With ωB97X-D3(BJ), we obtain for the product complex of the gas-phase reaction Hf(CH3O)(MeCp)2(CH3) + Si(NH2)4 → Hf(NHSi(NH2)3)(CH3O)(MeCp)(CH3) + MeCpH (singlet; second reactant: a molecular model of an amino group; surface modeled: silicon nitride; MeCpH: 1-methylcyclopentadiene) a H-C distance (bond that the reaction forms) of 1.11 Å and a H-C Mayer bond order (bond that the reaction forms) of 0.88.
Calculations on a reaction intermediate (MoO2I2 + HCHO → Mo(HCOO)(OH)I2, addition, gas phase) (singlet, whose only reacting bonds are the old H-C and the new C-O) with ωB97X-D3(BJ) yield a H-C distance (bond that the reaction breaks) of 1.10 Å, a H-C Mayer bond order (bond that the reaction breaks) of 0.93, a H-O distance (bond that the reaction forms) of 3.96 Å, a H-O Mayer bond order (bond that the reaction forms) of 0.00, a C-O distance (bond that the reaction forms) of 1.42 Å and a C-O Mayer bond order (bond that the reaction forms) of 0.85.